Computed values

Task: estimate the r²SCAN+D3(BJ)-ATM result for the (010) face of Li3TaO4 [C2/m, #12] (6.1-Å-thick slab).
Answer: surface energy 1.45 J/m2

Task: estimate the SCAN result for the (11-20) face of ordered AlP0.4Sb0.6 [R3m, #160] (8.3-Å-thick slab).
Answer: electron affinity 4.20 eV

Task: estimate the v2-sregTM result for the (100) face of MnCo [Pmma, #51] (11.6-Å-thick slab).
Answer: work function 5.37 eV

Task: estimate the PBEsol+DMFT result for a neutral missing O atom in CsPdO6I [P312, #149] (27-atom host supercell).
Answer: largest lasting moment of a d shell in the paramagnet 0.036 μB and largest instantaneous moment of a d shell 1.118 μB

Task: estimate the DFT-r2SCAN result for Cu3Sc2AlSiSe8 [P-4].
Answer: volume 23.9 Å³/atom

Q: What does PET-OMAD-S (machine-learned potential) give for the (110) face of Y3AgZn2 [P4/mmm, #123] (5.0-Å-thick slab)?
A: The surface energy is 1.01 J/m2.

Task: estimate the HSE03 result for YbHg2 [P6/mmm, #191].
Answer: calculated band gap 0.00 eV

Task: estimate the DFT-PBEsol result for a Mo-for-vanadium substitution in VFe4AlSi2 [R-3m, #166] (1 out of 4) (remark: doubtful: the moment doesn't fit the electron count, so bands are partly filled on this k-mesh).
Answer: net spin moment of the cell 0.834 μB and largest spin moment on one atom 0.095 μB

Task: estimate the DFT-PBEsol result for Hf substituting for Sc in wolframite-type ScNbO4 [P2/c] (1 in 4).
Answer: substitution energy 1.18 eV

Task: estimate the PET-OMat-S+D3(BJ) (machine-learned potential) result for ordered In0.5GaAl0.5Se3 [C2/c, #15].
Answer: bulk modulus 56 GPa

Task: estimate the M05 result for ordered GaP0.25As0.25Sb0.5 [Pmm2, #25].
Answer: calculated widest gap near the Fermi level 1.444 eV and calculated gap between filled and empty levels 1.444 eV

Task: estimate the RS-DDH result for In substituting for Tl in TlSnBr3 [R3c] (1 in 6).
Answer: calculated widest gap near the Fermi level 2.195 eV and calculated gap between filled and empty levels 2.195 eV